cubic Li3ScO3 (Pm-3m); HSE06 hybrid DFT; calculated band gap: 3.51 eV